Task: estimate the HSE06 on r²SCAN geometries result for an O atom (neighbours Ga at 1.93 Å (which has 4 O), Ga at 1.94 Å (4 O), Ga at 2.13 Å (4 O), Ga at 2.16 Å (4 O); 1.75 Å from the defect) at an O vacancy (charge +1; the missing O was bonded to 2 Ga and 2 Zn; nearest metals Ga at 2.0 Å, Ga at 2.1 Å, Zn at 2.5 Å, Zn at 2.7 Å and Ga at 3.1 Å) in amorphous GaZnO_x (Ga/Zn = 5/1) (remark: not checked against measurements; a learned potential made the glass; this form is never the stable one in HSE06).
Answer: ¹⁷O a_iso -249 MHz, ¹⁷O hyperfine coupling Axx (smallest-magnitude principal value) -239 MHz, principal ¹⁷O HFCC (middle in magnitude) -239 MHz and oxygen-17 principal hyperfine parameter A of largest magnitude -268 MHz

Task: estimate the r2SCAN meta-GGA result for an O atom (neighbours Ga at 1.84 Å (which has 4 O), Zn at 1.94 Å (4 O), In at 2.09 Å (5 O); 2.54 Å from the defect) at interstitial H (charge 0; as H on metal; nearest metals Zn at 1.8 Å, Ga at 2.7 Å, Zn at 2.8 Å, Ga at 3.1 Å and Ga at 3.2 Å) in amorphous InGaZnO4 quenched at 3 K/ps (remark: a learned potential made the glass; this form is never the stable one in HSE06).
Answer: ¹⁷O a_iso -40.6 MHz, ¹⁷O hyperfine coupling Axx (smallest-magnitude principal value) -31.9 MHz, principal ¹⁷O HFCC (middle in magnitude) -32.0 MHz and oxygen-17 principal hyperfine parameter A of largest magnitude -58.0 MHz

Q: What does LAK on r²SCAN geometries give for an O atom (neighbours Ga at 1.81 Å (which has 3 O), In at 2.07 Å (5 O), In at 2.17 Å (6 O); 2.75 Å from the defect) at an O vacancy (charge +1; the missing O was bonded to 2 Ga and 1 Zn; nearest metals Ga at 1.7 Å, Ga at 1.8 Å, Zn at 2.0 Å, Ga at 2.7 Å and Zn at 3.4 Å) in amorphous InGaZnO_x (In/Ga/Zn molar ratio 1/3/2) (remark: not checked against measurements; a learned potential made the glass; this form is never the stable one in HSE06)?
A: The ¹⁷O a_iso is -31.5 MHz, the ¹⁷O hyperfine coupling Axx (smallest-magnitude principal value) is -22.3 MHz, the principal ¹⁷O HFCC (middle in magnitude) is -23.2 MHz and the oxygen-17 principal hyperfine parameter A of largest magnitude is -49.0 MHz.

Task: estimate the LAK on r²SCAN geometries result for an O atom (neighbours Zn at 1.93 Å (which has 4 O), Zn at 1.96 Å (3 O), Zn at 1.98 Å (4 O), In at 2.18 Å (5 O); 2.78 Å from the defect) at interstitial H (charge 0; as H on metal; nearest metals Zn at 1.6 Å, Zn at 1.7 Å, Zn at 2.8 Å, In at 2.9 Å and Zn at 3.4 Å) in amorphous InZnO_x (In/Zn = 1/3) (remark: a learned potential made the glass; the structure isn't a minimum in HSE06; this form is never the stable one in HSE06).
Answer: ¹⁷O a_iso -22.7 MHz, ¹⁷O hyperfine coupling Axx (smallest-magnitude principal value) -6.3 MHz, principal ¹⁷O HFCC (middle in magnitude) -6.6 MHz and oxygen-17 principal hyperfine parameter A of largest magnitude -55.3 MHz

Task: estimate the LAK on r²SCAN geometries result for an O atom (neighbours Ga at 1.86 Å (which has 4 O), In at 2.12 Å (3 O), In at 2.17 Å (6 O); 3.28 Å from the defect) at an O vacancy (charge +1; the missing O was bonded to 1 In and 2 Ga; nearest metals In at 1.6 Å, Ga at 2.6 Å, Ga at 3.1 Å, Zn at 3.3 Å and Ga at 3.4 Å) in amorphous In-Ga-Zn oxide (In:Ga:Zn = 1:4:1) (remark: not checked against measurements; a learned potential made the glass; this form is never the stable one in HSE06).
Answer: ¹⁷O a_iso -58.6 MHz, ¹⁷O hyperfine coupling Axx (smallest-magnitude principal value) -49.4 MHz, principal ¹⁷O HFCC (middle in magnitude) -49.6 MHz and oxygen-17 principal hyperfine parameter A of largest magnitude -76.9 MHz

Q: What does r2SCAN meta-GGA give for an O atom (neighbours In at 2.12 Å (which has 5 O), In at 2.13 Å (5 O), In at 2.23 Å (6 O), In at 2.62 Å (6 O); 3.22 Å from the defect) at an O vacancy (charge +1; the missing O was bonded to 4 In; nearest metals In at 2.2 Å, In at 2.2 Å, In at 2.3 Å, In at 2.7 Å and In at 3.8 Å) in amorphous InGaZnO_x (In/Ga/Zn molar ratio 4/1/1) (remark: not checked against measurements; a learned potential made the glass; it may ionize in a larger cell; this form is never the stable one in HSE06)?
A: The ¹⁷O a_iso is -50.2 MHz, the ¹⁷O hyperfine coupling Axx (smallest-magnitude principal value) is -43.8 MHz, the principal ¹⁷O HFCC (middle in magnitude) is -44.0 MHz and the oxygen-17 principal hyperfine parameter A of largest magnitude is -62.6 MHz.

Task: estimate the HSE06 on r²SCAN geometries result for an O atom (neighbours Zn at 1.88 Å (which has 4 O), Zn at 2.02 Å (3 O), Zn at 2.05 Å (4 O), In at 2.24 Å (5 O); 2.55 Å from the defect) at interstitial H (charge 0; as H on metal; nearest metals Zn at 1.6 Å, Zn at 2.1 Å, Zn at 2.8 Å, Zn at 3.2 Å and In at 3.3 Å) in amorphous InGaZnO_x (In/Ga/Zn molar ratio 1/1/2) (remark: a learned potential made the glass; the structure isn't a minimum in HSE06; this form is never the stable one in HSE06).
Answer: ¹⁷O a_iso -43.7 MHz, ¹⁷O hyperfine coupling Axx (smallest-magnitude principal value) -17.5 MHz, principal ¹⁷O HFCC (middle in magnitude) -18.2 MHz and oxygen-17 principal hyperfine parameter A of largest magnitude -95.3 MHz

Task: estimate the r2SCAN meta-GGA result for an O atom (neighbours Ga at 1.81 Å (which has 4 O), Ga at 1.85 Å (4 O), In at 2.15 Å (5 O); 2.57 Å from the defect) at interstitial H (charge 0; as H on metal; nearest metals Ga at 2.2 Å, Ga at 2.9 Å, In at 3.1 Å, Ga at 3.3 Å and Ga at 3.3 Å) in amorphous In-Ga oxide (In:Ga = 1:5) (remark: a learned potential made the glass; the structure isn't a minimum in HSE06; this form is never the stable one in HSE06).
Answer: ¹⁷O a_iso -19.0 MHz, ¹⁷O hyperfine coupling Axx (smallest-magnitude principal value) -9.8 MHz, principal ¹⁷O HFCC (middle in magnitude) -10.2 MHz and oxygen-17 principal hyperfine parameter A of largest magnitude -36.9 MHz

Task: estimate the LAK on r²SCAN geometries result for an O atom (neighbours Ga at 1.85 Å (which has 4 O), Zn at 1.97 Å (4 O), Zn at 2.00 Å (3 O), Zn at 2.41 Å (5 O); 3.09 Å from the defect) at an O vacancy (charge +1; the missing O was bonded to 4 Zn; nearest metals Zn at 1.5 Å, Zn at 2.0 Å, Zn at 2.0 Å, Zn at 2.9 Å and Zn at 3.5 Å) in amorphous GaZnO_x (Ga/Zn = 1/5) (remark: not checked against measurements; a learned potential made the glass; this form is never the stable one in HSE06).
Answer: ¹⁷O a_iso -19.2 MHz, ¹⁷O hyperfine coupling Axx (smallest-magnitude principal value) -12.1 MHz, principal ¹⁷O HFCC (middle in magnitude) -12.2 MHz and oxygen-17 principal hyperfine parameter A of largest magnitude -33.3 MHz

Q: What does HSE06 on r²SCAN geometries give for an O atom (neighbours Zn at 1.95 Å (which has 4 O), In at 2.09 Å (5 O), In at 2.11 Å (5 O); 2.64 Å from the defect) at an O vacancy (charge +1; the missing O was bonded to 2 In and 1 Zn; nearest metals In at 1.9 Å, In at 2.0 Å, Zn at 2.1 Å, Zn at 3.4 Å and Zn at 3.4 Å) in amorphous InZnO_x (In/Zn = 1/1) (remark: not checked against measurements; a learned potential made the glass; it may ionize in a larger cell; this form is never the stable one in HSE06)?
A: The ¹⁷O a_iso is -53.7 MHz, the ¹⁷O hyperfine coupling Axx (smallest-magnitude principal value) is -47.0 MHz, the principal ¹⁷O HFCC (middle in magnitude) is -47.7 MHz and the oxygen-17 principal hyperfine parameter A of largest magnitude is -66.5 MHz.

Q: What does HSE06 on r²SCAN geometries give for an O atom (neighbours Ga at 1.84 Å (which has 3 O), Zn at 1.96 Å (4 O), Zn at 1.97 Å (4 O), Zn at 2.16 Å (4 O); 2.79 Å from the defect) at an O vacancy (charge +1; the missing O was bonded to 2 Ga and 2 Zn; nearest metals Ga at 1.8 Å, Ga at 1.9 Å, Zn at 2.5 Å, Zn at 2.7 Å and Zn at 3.3 Å) in amorphous InGaZnO_x (In/Ga/Zn molar ratio 1/1/4) (remark: not checked against measurements; a learned potential made the glass; it may ionize in a larger cell; this form is never the stable one in HSE06)?
A: The ¹⁷O a_iso is -58.2 MHz, the ¹⁷O hyperfine coupling Axx (smallest-magnitude principal value) is -47.9 MHz, the principal ¹⁷O HFCC (middle in magnitude) is -48.2 MHz and the oxygen-17 principal hyperfine parameter A of largest magnitude is -78.4 MHz.

Q: What does HSE06 on r²SCAN geometries give for an O atom (neighbours Ga at 1.90 Å (which has 4 O), Ga at 1.92 Å (4 O), Ga at 1.97 Å (5 O); 2.55 Å from the defect) at an O vacancy (charge +1; the missing O was bonded to 3 Ga; nearest metals Ga at 1.7 Å, Ga at 1.9 Å, Ga at 2.1 Å, Ga at 3.0 Å and Ga at 3.5 Å) in amorphous Ga2O3 (remark: not checked against measurements; a learned potential made the glass; this form is never the stable one in HSE06)?
A: The ¹⁷O a_iso is -86.0 MHz, the ¹⁷O hyperfine coupling Axx (smallest-magnitude principal value) is -77.0 MHz, the principal ¹⁷O HFCC (middle in magnitude) is -78.0 MHz and the oxygen-17 principal hyperfine parameter A of largest magnitude is -103 MHz.

Task: estimate the LAK on r²SCAN geometries result for an O atom (neighbours In at 2.11 Å (which has 5 O), In at 2.19 Å (6 O), In at 2.31 Å (6 O), In at 2.37 Å (4 O); 3.1 Å from the defect) at an O vacancy (charge +1; the missing O was bonded to 4 In; nearest metals In at 2.0 Å, In at 2.3 Å, In at 2.4 Å, In at 2.8 Å and In at 4.0 Å) in amorphous In2O3 (remark: not checked against measurements; a learned potential made the glass; it may ionize in a larger cell; this form is never the stable one in HSE06).
Answer: ¹⁷O a_iso -73.0 MHz, ¹⁷O hyperfine coupling Axx (smallest-magnitude principal value) -59.0 MHz, principal ¹⁷O HFCC (middle in magnitude) -59.0 MHz and oxygen-17 principal hyperfine parameter A of largest magnitude -102 MHz

Task: estimate the r2SCAN meta-GGA result for an O atom (neighbours Zn at 1.95 Å (which has 4 O), Zn at 1.98 Å (5 O), Zn at 2.03 Å (4 O), In at 2.17 Å (5 O); 2.93 Å from the defect) at an O vacancy (charge +1; the missing O was bonded to 1 In, 1 Ga and 2 Zn; nearest metals Ga at 1.6 Å, In at 2.1 Å, Zn at 2.2 Å, Zn at 2.9 Å and Zn at 2.9 Å) in amorphous InGaZnO_x (In/Ga/Zn molar ratio 5/1/6) (remark: not checked against measurements; a learned potential made the glass; it may ionize in a larger cell; this form is never the stable one in HSE06).
Answer: ¹⁷O a_iso -53.0 MHz, ¹⁷O hyperfine coupling Axx (smallest-magnitude principal value) -39.6 MHz, principal ¹⁷O HFCC (middle in magnitude) -39.8 MHz and oxygen-17 principal hyperfine parameter A of largest magnitude -79.6 MHz

Q: What does LAK on r²SCAN geometries give for an O atom (neighbours Zn at 1.88 Å (which has 4 O), Zn at 1.91 Å (4 O), Zn at 1.91 Å (3 O); 3.13 Å from the defect) at an O vacancy (charge +1; the missing O was bonded to 4 Zn; nearest metals Zn at 1.8 Å, Zn at 2.1 Å, Zn at 2.3 Å, Zn at 2.6 Å and Zn at 3.6 Å) in amorphous InZnO_x (In/Zn = 1/5) (remark: not checked against measurements; a learned potential made the glass; it may ionize in a larger cell; this form is never the stable one in HSE06)?
A: The ¹⁷O a_iso is -61.9 MHz, the ¹⁷O hyperfine coupling Axx (smallest-magnitude principal value) is -52.6 MHz, the principal ¹⁷O HFCC (middle in magnitude) is -52.7 MHz and the oxygen-17 principal hyperfine parameter A of largest magnitude is -80.5 MHz.

Q: What does r2SCAN meta-GGA give for an O atom (neighbours Zn at 1.98 Å (which has 4 O), In at 2.17 Å (5 O), In at 2.19 Å (5 O), In at 2.47 Å (6 O); 2.48 Å from the defect) at interstitial H (charge 0; as H on metal; nearest metals Zn at 1.7 Å, In at 2.2 Å, In at 2.8 Å, In at 3.0 Å and Ga at 3.2 Å) in amorphous InGaZnO_x (In/Ga/Zn molar ratio 10/1/1) (remark: a learned potential made the glass; the structure isn't a minimum in HSE06; this form is never the stable one in HSE06)?
A: The ¹⁷O a_iso is -28.7 MHz, the ¹⁷O hyperfine coupling Axx (smallest-magnitude principal value) is -9.6 MHz, the principal ¹⁷O HFCC (middle in magnitude) is -9.8 MHz and the oxygen-17 principal hyperfine parameter A of largest magnitude is -66.7 MHz.

Q: What does HSE06 on r²SCAN geometries give for an O atom (neighbours Ga at 1.84 Å (which has 5 O), Ga at 1.84 Å (3 O), Zn at 2.00 Å (4 O); 2.93 Å from the defect) at an O vacancy (charge +1; the missing O was bonded to 2 Ga and 1 Zn; nearest metals Ga at 1.4 Å, Ga at 1.8 Å, Zn at 2.6 Å, Ga at 3.5 Å and Zn at 3.6 Å) in amorphous GaZnO_x (Ga/Zn = 2/1) (remark: not checked against measurements; a learned potential made the glass; this form is never the stable one in HSE06)?
A: The ¹⁷O a_iso is -57.0 MHz, the ¹⁷O hyperfine coupling Axx (smallest-magnitude principal value) is -47.0 MHz, the principal ¹⁷O HFCC (middle in magnitude) is -47.4 MHz and the oxygen-17 principal hyperfine parameter A of largest magnitude is -76.7 MHz.

Q: What does r2SCAN meta-GGA give for an O atom (neighbours Ga at 1.82 Å (which has 4 O), Ga at 1.98 Å (5 O), In at 2.11 Å (5 O); 2.43 Å from the defect) at an O vacancy (charge +1; the missing O was bonded to 1 In and 2 Ga; nearest metals Ga at 1.8 Å, Ga at 2.0 Å, In at 2.3 Å, In at 3.3 Å and Ga at 3.5 Å) in amorphous In-Ga oxide (In:Ga = 1:2) (remark: not checked against measurements; a learned potential made the glass; it may ionize in a larger cell; this form is never the stable one in HSE06)?
A: The ¹⁷O a_iso is -77.8 MHz, the ¹⁷O hyperfine coupling Axx (smallest-magnitude principal value) is -68.8 MHz, the principal ¹⁷O HFCC (middle in magnitude) is -69.9 MHz and the oxygen-17 principal hyperfine parameter A of largest magnitude is -94.7 MHz.

Q: What does HSE06 on r²SCAN geometries give for an O atom (neighbours Ga at 1.99 Å (which has 5 O), Zn at 2.10 Å (5 O), In at 2.16 Å (6 O), In at 2.27 Å (6 O); 6.46 Å from the defect) at interstitial H (charge 0; as H on metal; nearest metals Ga at 1.8 Å, In at 2.0 Å, Zn at 2.4 Å, In at 2.5 Å and Ga at 2.8 Å) in amorphous InGaZnO_x (In/Ga/Zn molar ratio 3/2/1) (remark: a learned potential made the glass; the structure isn't a minimum in HSE06; this form is never the stable one in HSE06)?
A: The ¹⁷O a_iso is -12.3 MHz, the ¹⁷O hyperfine coupling Axx (smallest-magnitude principal value) is 3.4 MHz, the principal ¹⁷O HFCC (middle in magnitude) is 3.9 MHz and the oxygen-17 principal hyperfine parameter A of largest magnitude is -44.3 MHz.

Task: estimate the r2SCAN meta-GGA result for an O atom (neighbours Zn at 1.99 Å (which has 4 O), In at 2.17 Å (5 O), In at 2.17 Å (6 O), In at 2.22 Å (4 O); 2.69 Å from the defect) at an O vacancy holding one H (charge 0; as H on metal; the missing O was bonded to 3 In and 1 Zn; nearest metals In at 2.0 Å, In at 2.1 Å, Zn at 2.4 Å, Zn at 3.2 Å and Zn at 3.2 Å) in amorphous InGaZnO_x (In/Ga/Zn molar ratio 2/1/3) (remark: not checked against measurements; a learned potential made the glass; it may ionize in a larger cell; this form is never the stable one in HSE06).
Answer: ¹⁷O a_iso -92.0 MHz, ¹⁷O hyperfine coupling Axx (smallest-magnitude principal value) -81.0 MHz, principal ¹⁷O HFCC (middle in magnitude) -81.0 MHz and oxygen-17 principal hyperfine parameter A of largest magnitude -114 MHz

Task: estimate the HSE06 on r²SCAN geometries result for an O atom (neighbours Zn at 2.01 Å (which has 4 O), In at 2.13 Å (4 O), In at 2.17 Å (5 O), Zn at 2.24 Å (5 O); 3.65 Å from the defect) at an O vacancy (charge +1; the missing O was bonded to 3 In; nearest metals In at 2.1 Å, In at 2.2 Å, In at 2.6 Å, In at 3.3 Å and Zn at 3.5 Å) in amorphous InGaZnO_x (In/Ga/Zn molar ratio 2/1/2) (remark: not checked against measurements; a learned potential made the glass; this form is never the stable one in HSE06).
Answer: ¹⁷O a_iso -32.5 MHz, ¹⁷O hyperfine coupling Axx (smallest-magnitude principal value) -22.0 MHz, principal ¹⁷O HFCC (middle in magnitude) -22.1 MHz and oxygen-17 principal hyperfine parameter A of largest magnitude -53.3 MHz

Task: estimate the LAK on r²SCAN geometries result for an O atom (neighbours Zn at 1.88 Å (which has 3 O), Zn at 1.96 Å (4 O), Zn at 2.03 Å (4 O), Zn at 2.08 Å (4 O); 2.53 Å from the defect) with the most spin in its sphere at interstitial H (charge 0; as H on metal; nearest metals Zn at 1.7 Å, Zn at 1.7 Å, Zn at 2.8 Å, Zn at 3.0 Å and Zn at 3.1 Å) in amorphous InGaZnO_x (In/Ga/Zn molar ratio 1/3/6) (remark: a learned potential made the glass; the structure isn't a minimum in HSE06; this form is never the stable one in HSE06).
Answer: ¹⁷O a_iso -42.0 MHz, ¹⁷O hyperfine coupling Axx (smallest-magnitude principal value) 0.0 MHz, principal ¹⁷O HFCC (middle in magnitude) 1.0 MHz and oxygen-17 principal hyperfine parameter A of largest magnitude -127 MHz

Task: estimate the LAK on r²SCAN geometries result for an O atom (neighbours In at 2.07 Å (which has 4 O), In at 2.08 Å (5 O), In at 2.10 Å (6 O); 3.32 Å from the defect) at an O vacancy (charge +1; the missing O was bonded to 3 In; nearest metals In at 2.1 Å, In at 2.1 Å, In at 2.5 Å, Zn at 2.9 Å and In at 3.3 Å) in amorphous InGaZnO_x (In/Ga/Zn molar ratio 4/2/3) (remark: not checked against measurements; a learned potential made the glass; it may ionize in a larger cell; this form is never the stable one in HSE06).
Answer: ¹⁷O a_iso -65.3 MHz, ¹⁷O hyperfine coupling Axx (smallest-magnitude principal value) -55.4 MHz, principal ¹⁷O HFCC (middle in magnitude) -55.7 MHz and oxygen-17 principal hyperfine parameter A of largest magnitude -84.8 MHz

Task: estimate the LAK on r²SCAN geometries result for an O atom (neighbours Zn at 1.91 Å (which has 4 O), Zn at 2.01 Å (3 O), Zn at 2.05 Å (4 O), Zn at 2.19 Å (4 O); 3.65 Å from the defect) at an O vacancy holding one H (charge 0; as H on metal; the missing O was bonded to 2 Ga and 2 Zn; nearest metals Ga at 1.8 Å, Zn at 2.6 Å, Zn at 2.8 Å, Zn at 3.3 Å and Ga at 3.4 Å) in amorphous Ga-Zn oxide (Ga:Zn = 1:2) (remark: not checked against measurements; a learned potential made the glass; this form is never the stable one in HSE06).
Answer: ¹⁷O a_iso -47.8 MHz, ¹⁷O hyperfine coupling Axx (smallest-magnitude principal value) -35.1 MHz, principal ¹⁷O HFCC (middle in magnitude) -35.3 MHz and oxygen-17 principal hyperfine parameter A of largest magnitude -73.0 MHz